First-principles data

r²SCAN gives Sn-119 Moessbauer spectrometry of TiSnF6 [C2/m] an isomer shift against CaSnO3 or SnO2 (Sn) of 4.64 mm/s, a quadrupole splitting (Sn) of -0.08 mm/s, a field gradient Vzz (Sn) of 0.95 ×10²¹ V/m² and a field gradient's asymmetry (Sn) of 0.36.
r²SCAN predicts that the 119Sn Mössbauer spectrum of CaInSn2 [P4/mmm] has an isomer shift against CaSnO3 or SnO2 (Sn) of 2.53 mm/s, a quadrupole splitting (Sn) of -1.27 mm/s, a field gradient Vzz (Sn) of 14.9 ×10²¹ V/m² and a field gradient's asymmetry (Sn) of 0.40.
r²SCAN gives Sn-119 Moessbauer spectrometry of Y2Ru2Sn [Immm] an isomer shift against CaSnO3 or SnO2 (Sn) of 1.66 mm/s, a quadrupole splitting (Sn) of -1.57 mm/s, a field gradient Vzz (Sn) of 17.1 ×10²¹ V/m² and a field gradient's asymmetry (Sn) of 0.82.
r²SCAN predicts that Sn-119 Moessbauer spectrometry of antiperovskite Yb3SnO [Pm-3m] has an isomer shift against CaSnO3 or SnO2 (Sn) of 1.60 mm/s and a quadrupole splitting (Sn) of 0.00 mm/s.
r²SCAN predicts that Sn-119 Moessbauer spectrometry of Zr2SnC MAX phase [P6_3/mmc] has an isomer shift against CaSnO3 or SnO2 (Sn) of 2.07 mm/s, a quadrupole splitting (Sn) of 2.59 mm/s, a field gradient Vzz (Sn) of -31.2 ×10²¹ V/m² and a field gradient's asymmetry (Sn) of 0.00.
r2SCAN+rVV10 gives Sn-119 Moessbauer spectrometry of CaAu2SnSe4 [I222] an isomer shift against CaSnO3 or SnO2 (Sn) of 1.69 mm/s, a quadrupole splitting (Sn) of -0.29 mm/s, a field gradient Vzz (Sn) of 3.30 ×10²¹ V/m² and a field gradient's asymmetry (Sn) of 0.54.
r²SCAN predicts that Sn-119 Moessbauer spectrometry of In2Ga7Sn [Cmmm] has an isomer shift against CaSnO3 or SnO2 (Sn) of 2.55 mm/s, a quadrupole splitting (Sn) of -0.60 mm/s, a field gradient Vzz (Sn) of 7.03 ×10²¹ V/m² and a field gradient's asymmetry (Sn) of 0.39.
r²SCAN gives Sn-119 Moessbauer spectrometry of KSnMoF6 [P3] an isomer shift against CaSnO3 or SnO2 (Sn) of 4.05 mm/s, a quadrupole splitting (Sn) of 1.09 mm/s, a field gradient Vzz (Sn) of -13.1 ×10²¹ V/m² and a field gradient's asymmetry (Sn) of 0.00.
r²SCAN gives Sn-119 Moessbauer spectrometry of Nb6SnBi [Pm-3] an isomer shift against CaSnO3 or SnO2 (Sn) of 1.37 mm/s and a quadrupole splitting (Sn) of 0.00 mm/s.
r²SCAN predicts that Sn-119 Moessbauer spectrometry of ordered Ir2ZnSn0.5Ge0.5 [P4/mmm] has an isomer shift against CaSnO3 or SnO2 (Sn) of 1.00 mm/s, a quadrupole splitting (Sn) of 0.43 mm/s, a field gradient Vzz (Sn) of -5.14 ×10²¹ V/m² and a field gradient's asymmetry (Sn) of 0.00.
r²SCAN predicts that the 119Sn Mössbauer spectrum of YbSnF6 [R-3] has an isomer shift against CaSnO3 or SnO2 (Sn) of 0.46 mm/s, a quadrupole splitting (Sn) of 0.02 mm/s, a field gradient Vzz (Sn) of -0.21 ×10²¹ V/m² and a field gradient's asymmetry (Sn) of 0.03.
r²SCAN predicts that Sn-119 Moessbauer spectrometry of Ga4SnS7 [Pc] has an isomer shift against CaSnO3 or SnO2 (Sn) of 3.53 mm/s, a quadrupole splitting (Sn) of 1.30 mm/s, a field gradient Vzz (Sn) of -15.0 ×10²¹ V/m² and a field gradient's asymmetry (Sn) of 0.52.
r²SCAN predicts that Sn-119 Moessbauer spectrometry of CaZnSnF6 [P312] has an isomer shift against CaSnO3 or SnO2 (Sn) of 4.58 mm/s, a quadrupole splitting (Sn) of 0.01 mm/s, a field gradient Vzz (Sn) of -0.167 ×10²¹ V/m² and a field gradient's asymmetry (Sn) of 0.00.
r²SCAN gives Sn-119 Moessbauer spectrometry of Ca2Au9Zn2Sn [C222] an isomer shift against CaSnO3 or SnO2 (Sn) of 1.78 mm/s, a quadrupole splitting (Sn) of 0.41 mm/s, a field gradient Vzz (Sn) of -4.92 ×10²¹ V/m² and a field gradient's asymmetry (Sn) of 0.22.
r2SCAN+rVV10 gives the 119Sn Mössbauer spectrum of Sr2CaSnO [P4/mmm] an isomer shift against CaSnO3 or SnO2 (Sn) of 1.70 mm/s, a quadrupole splitting (Sn) of 0.54 mm/s, a field gradient Vzz (Sn) of -6.52 ×10²¹ V/m² and a field gradient's asymmetry (Sn) of 0.00.
r²SCAN predicts that Sn-119 Moessbauer spectrometry of Rh2PtSn [P4/mmm] has an isomer shift against CaSnO3 or SnO2 (Sn) of 1.39 mm/s, a quadrupole splitting (Sn) of 0.22 mm/s, a field gradient Vzz (Sn) of -2.62 ×10²¹ V/m² and a field gradient's asymmetry (Sn) of 0.00.
r²SCAN predicts that Sn-119 Moessbauer spectrometry of Ba3AlSn2O9 [P-3m1] has an isomer shift against CaSnO3 or SnO2 (Sn) of 0.05 mm/s, a quadrupole splitting (Sn) of 0.03 mm/s, a field gradient Vzz (Sn) of -0.31 ×10²¹ V/m² and a field gradient's asymmetry (Sn) of 0.00.
r²SCAN predicts that Sn-119 Moessbauer spectrometry of In2Ga2Sn [C2/m] has an isomer shift against CaSnO3 or SnO2 (Sn) of 2.80 mm/s, a quadrupole splitting (Sn) of -0.25 mm/s, a field gradient Vzz (Sn) of 2.96 ×10²¹ V/m² and a field gradient's asymmetry (Sn) of 0.44.
r²SCAN gives Sn-119 Moessbauer spectrometry of ordered BaZn2Sn0.5Si1.5 [P4mm] an isomer shift against CaSnO3 or SnO2 (Sn) of 1.81 mm/s, a quadrupole splitting (Sn) of -0.96 mm/s, a field gradient Vzz (Sn) of 11.6 ×10²¹ V/m² and a field gradient's asymmetry (Sn) of 0.00.
r²SCAN predicts that Sn-119 Moessbauer spectrometry of ScCo4Sn4Ge2 [I-42m] has an isomer shift against CaSnO3 or SnO2 (Sn) of 1.90 mm/s, a quadrupole splitting (Sn) of 2.00 mm/s, a field gradient Vzz (Sn) of -23.9 ×10²¹ V/m² and a field gradient's asymmetry (Sn) of 0.26.
r2SCAN+rVV10 gives Sn-119 Moessbauer spectrometry of SnF4 [Ccce] an isomer shift against CaSnO3 or SnO2 (Sn) of -0.38 mm/s, a quadrupole splitting (Sn) of -0.62 mm/s, a field gradient Vzz (Sn) of 7.34 ×10²¹ V/m² and a field gradient's asymmetry (Sn) of 0.39.
r²SCAN predicts that the 119Sn Mössbauer spectrum of Ba2Pd6ZnSn [C2/m] has an isomer shift against CaSnO3 or SnO2 (Sn) of 1.75 mm/s, a quadrupole splitting (Sn) of 1.70 mm/s, a field gradient Vzz (Sn) of -20.5 ×10²¹ V/m² and a field gradient's asymmetry (Sn) of 0.04.
r2SCAN+rVV10 gives the 119Sn Mössbauer spectrum of Tl2BeSnSe4 [I-4] an isomer shift against CaSnO3 or SnO2 (Sn) of 1.68 mm/s, a quadrupole splitting (Sn) of -0.54 mm/s, a field gradient Vzz (Sn) of 6.50 ×10²¹ V/m² and a field gradient's asymmetry (Sn) of 0.00.
r²SCAN predicts that Sn-119 Moessbauer spectrometry of Ag2BiSnSe4 [R3m] has an isomer shift against CaSnO3 or SnO2 (Sn) of 3.35 mm/s, a quadrupole splitting (Sn) of -0.07 mm/s, a field gradient Vzz (Sn) of 0.90 ×10²¹ V/m² and a field gradient's asymmetry (Sn) of 0.00.
r²SCAN gives the 119Sn Mössbauer spectrum of Hf6IrSn [R-3] an isomer shift against CaSnO3 or SnO2 (Sn) of 1.47 mm/s, a quadrupole splitting (Sn) of 0.15 mm/s, a field gradient Vzz (Sn) of -1.86 ×10²¹ V/m² and a field gradient's asymmetry (Sn) of 0.00.
r²SCAN predicts that Sn-119 Moessbauer spectrometry of Nb5SnGe2 [I4/mcm] has an isomer shift against CaSnO3 or SnO2 (Sn) of 1.52 mm/s, a quadrupole splitting (Sn) of -0.43 mm/s, a field gradient Vzz (Sn) of 5.14 ×10²¹ V/m² and a field gradient's asymmetry (Sn) of 0.00.
r²SCAN predicts that Sn-119 Moessbauer spectrometry of CaNiSn [Pnma] has an isomer shift against CaSnO3 or SnO2 (Sn) of 1.79 mm/s, a quadrupole splitting (Sn) of -0.65 mm/s, a field gradient Vzz (Sn) of 7.85 ×10²¹ V/m² and a field gradient's asymmetry (Sn) of 0.02.
r²SCAN predicts that Sn-119 Moessbauer spectrometry of Au6InSn [I4/mmm] has an isomer shift against CaSnO3 or SnO2 (Sn) of 2.45 mm/s, a quadrupole splitting (Sn) of 1.03 mm/s, a field gradient Vzz (Sn) of -12.5 ×10²¹ V/m² and a field gradient's asymmetry (Sn) of 0.00.
r²SCAN predicts that the 119Sn Mössbauer spectrum of Ni2RhSn [C2/m] has an isomer shift against CaSnO3 or SnO2 (Sn) of 1.32 mm/s, a quadrupole splitting (Sn) of 0.30 mm/s, a field gradient Vzz (Sn) of -3.57 ×10²¹ V/m² and a field gradient's asymmetry (Sn) of 0.09.
r²SCAN gives the 119Sn Mössbauer spectrum of SnSiF6 [Fm-3m] an isomer shift against CaSnO3 or SnO2 (Sn) of 4.80 mm/s and a quadrupole splitting (Sn) of 0.00 mm/s.
r²SCAN predicts that Sn-119 Moessbauer spectrometry of MgHfSn2 [R-3m] has an isomer shift against CaSnO3 or SnO2 (Sn) of 2.16 mm/s, a quadrupole splitting (Sn) of 1.89 mm/s, a field gradient Vzz (Sn) of -22.7 ×10²¹ V/m² and a field gradient's asymmetry (Sn) of 0.00.
r2SCAN+rVV10 gives Sn-119 Moessbauer spectrometry of CaIn2SnCl6 [R3] an isomer shift against CaSnO3 or SnO2 (Sn) of 4.28 mm/s, a quadrupole splitting (Sn) of -0.06 mm/s, a field gradient Vzz (Sn) of 0.70 ×10²¹ V/m² and a field gradient's asymmetry (Sn) of 0.00.